Formula	Space group	Method	Formation energy from the elements [eV per atom]
CoAlVO5	C2/c	r2SCAN+U	-2.4
Ba2EuNiTa2O9	P-3m1	r2SCANh	-3.1
CsHSO4·H2O	P2_1	r2SCAN+rVV10	-1.5
Ag3FeSc3RhO9	P3m1	r2SCAN+U	-2.2